Calculated properties

* niobium monophosphide (I4_1md, no. 109), freestanding NW (wire axis ∥ [100], D = 0.61 nm), modeled as a periodic Nb3P3 cell of 6 atoms: r2SCAN proportion of bulk bonds up to 3.06 Å long missing from the unrelaxed as-cut structure 33 %, proportion of under-coordinated atoms in the unrelaxed, as-cut geometry 100 %
* WSi2 (I4/mmm), free-standing 0.57 nm diameter [100] nanowire, 6 atoms per repeat, as W2Si4: r2SCAN proportion of bulk bonds up to 3.13 Å long missing from the unrelaxed as-cut structure 47 %, proportion of under-coordinated atoms in the unrelaxed, as-cut geometry 100 %
* metallic silver (Fm-3m, no. 225), freestanding NW (wire axis ∥ [110], D = 2.04 nm), 55 atoms per period: r2SCAN proportion of bulk bonds up to 3.48 Å long missing from the unrelaxed as-cut structure 13 %, proportion of under-coordinated atoms in the unrelaxed, as-cut geometry 42 %
* titanium trialuminide (I4/mmm, no. 139), freestanding NW (wire axis ∥ [100], D = 0.65 nm), D022 structure, 8 atoms per repeat, as Al6Ti2: r2SCAN proportion of bulk bonds up to 3.24 Å long missing from the unrelaxed as-cut structure 44 %, proportion of under-coordinated atoms in the unrelaxed, as-cut geometry 100 %
* elemental rhodium (Fm-3m, no. 225), freestanding NW (wire axis ∥ [110], D = 0.81 nm), 10 atoms per period: r2SCAN proportion of bulk bonds up to 3.23 Å long missing from the unrelaxed as-cut structure 30 %, proportion of under-coordinated atoms in the unrelaxed, as-cut geometry 80 %
* PtAl (P2_13, no. 198), freestanding NW (wire axis ∥ [110], D = 1.2 nm), modeled as a periodic Al27Pt27 cell of 54 atoms: r2SCAN proportion of bulk bonds up to 3.12 Å long missing from the unrelaxed as-cut structure 22 %, proportion of under-coordinated atoms in the unrelaxed, as-cut geometry 67 %
* NiSi (Pnma), free-standing 1.5 nm diameter [100] nanowire, 76 atoms per repeat, as Ni38Si38: r2SCAN proportion of bulk bonds up to 2.72 Å long missing from the unrelaxed as-cut structure 14 %, proportion of under-coordinated atoms in the unrelaxed, as-cut geometry 47 %
* wolfram (Im-3m, no. 229), freestanding NW (wire axis ∥ [111], D = 1.19 nm), 19 atoms per period: r2SCAN proportion of bulk bonds up to 3.3 Å long missing from the unrelaxed as-cut structure 23 %, proportion of under-coordinated atoms in the unrelaxed, as-cut geometry 63 %
* scandium trialuminide (Pm-3m, no. 221), freestanding NW (wire axis ∥ [111], D = 1.68 nm), modeled as a periodic Al69Sc23 cell of 92 atoms: r2SCAN proportion of bulk bonds up to 3.47 Å long missing from the unrelaxed as-cut structure 17 %, proportion of under-coordinated atoms in the unrelaxed, as-cut geometry 54 %
* ruthenium monoaluminide (Pm-3m, no. 221), freestanding NW (wire axis ∥ [100], D = 1.84 nm), modeled as a periodic Al30Ru30 cell of 60 atoms: r2SCAN proportion of bulk bonds up to 3.1 Å long missing from the unrelaxed as-cut structure 14 %, proportion of under-coordinated atoms in the unrelaxed, as-cut geometry 47 %
* Os (P63/mmc), free-standing 2.12 nm diameter [2-1-10] nanowire, 69 atoms per repeat: r2SCAN proportion of bulk bonds up to 3.21 Å long missing from the unrelaxed as-cut structure 11 %, proportion of under-coordinated atoms in the unrelaxed, as-cut geometry 38 %
* columbium (Im-3m, no. 229), freestanding NW (wire axis ∥ [110], D = 1.34 nm), 36 atoms per period: r2SCAN proportion of bulk bonds up to 3.45 Å long missing from the unrelaxed as-cut structure 22 %, proportion of under-coordinated atoms in the unrelaxed, as-cut geometry 67 %
* cobalt metal (Fm-3m, no. 225), freestanding NW (wire axis ∥ [110], D = 0.61 nm), 7 atoms per period: PBEsol proportion of bulk bonds up to 2.94 Å long missing from the unrelaxed as-cut structure 36 %, proportion of under-coordinated atoms in the unrelaxed, as-cut geometry 86 %
* titanium disilicide (Cmcm, no. 63), freestanding NW (wire axis ∥ [001], D = 0.55 nm), modeled as a periodic Ti2Si4 cell of 6 atoms: r2SCAN proportion of bulk bonds up to 3.1 Å long missing from the unrelaxed as-cut structure 38 %, proportion of under-coordinated atoms in the unrelaxed, as-cut geometry 100 %
* trimolybdenum silicide (Pm-3n, no. 223), freestanding NW (wire axis ∥ [100], D = 0.55 nm), modeled as a periodic Mo6Si2 cell of 8 atoms: r2SCAN proportion of bulk bonds up to 3.28 Å long missing from the unrelaxed as-cut structure 48 %, proportion of under-coordinated atoms in the unrelaxed, as-cut geometry 100 %
* platinum monosilicide (Pnma, no. 62), freestanding NW (wire axis ∥ [001], D = 0.76 nm), modeled as a periodic Pt9Si9 cell of 18 atoms: r2SCAN proportion of bulk bonds up to 2.9 Å long missing from the unrelaxed as-cut structure 36 %, proportion of under-coordinated atoms in the unrelaxed, as-cut geometry 89 %
* cobalt monoaluminide (Pm-3m, no. 221), freestanding NW (wire axis ∥ [100], D = 1.74 nm), modeled as a periodic Al30Co30 cell of 60 atoms: PBEsol proportion of bulk bonds up to 2.93 Å long missing from the unrelaxed as-cut structure 14 %, proportion of under-coordinated atoms in the unrelaxed, as-cut geometry 47 %
* nickel disilicide (Fm-3m, no. 225), freestanding NW (wire axis ∥ [110], D = 0.81 nm), modeled as a periodic Ni5Si10 cell of 15 atoms: r2SCAN proportion of bulk bonds up to 2.8 Å long missing from the unrelaxed as-cut structure 30 %, proportion of under-coordinated atoms in the unrelaxed, as-cut geometry 80 %
* RhAl (Pm-3m), free-standing 0.58 nm diameter [100] nanowire, 6 atoms per repeat, as Al3Rh3: r2SCAN proportion of bulk bonds up to 3.09 Å long missing from the unrelaxed as-cut structure 43 %, proportion of under-coordinated atoms in the unrelaxed, as-cut geometry 100 %
* IrAl (Pm-3m, no. 221), freestanding NW (wire axis ∥ [100], D = 0.83 nm), modeled as a periodic Al6Ir6 cell of 12 atoms: r2SCAN proportion of bulk bonds up to 3.11 Å long missing from the unrelaxed as-cut structure 31 %, proportion of under-coordinated atoms in the unrelaxed, as-cut geometry 83 %
* dimolybdenum nitride (I4_1/amd, no. 141), freestanding NW (wire axis ∥ [110], D = 0.55 nm), modeled as a periodic Mo8N4 cell of 12 atoms: r2SCAN proportion of bulk bonds up to 2.51 Å long missing from the unrelaxed as-cut structure 38 %, proportion of under-coordinated atoms in the unrelaxed, as-cut geometry 83 %
* cobalt monosilicide (P2_13, no. 198), freestanding NW (wire axis ∥ [100], D = 0.43 nm), modeled as a periodic Co3Si3 cell of 6 atoms: r2SCAN proportion of bulk bonds up to 2.75 Å long missing from the unrelaxed as-cut structure 56 %, proportion of under-coordinated atoms in the unrelaxed, as-cut geometry 100 %
* iridium (Fm-3m, no. 225), freestanding NW (wire axis ∥ [110], D = 0.63 nm), 6 atoms per period: r2SCAN proportion of bulk bonds up to 3.27 Å long missing from the unrelaxed as-cut structure 39 %, proportion of under-coordinated atoms in the unrelaxed, as-cut geometry 100 %
* copper (Fm-3m, no. 225), freestanding NW (wire axis ∥ [100], D = 1.35 nm), 45 atoms per period: r2SCAN proportion of bulk bonds up to 3.03 Å long missing from the unrelaxed as-cut structure 19 %, proportion of under-coordinated atoms in the unrelaxed, as-cut geometry 53 %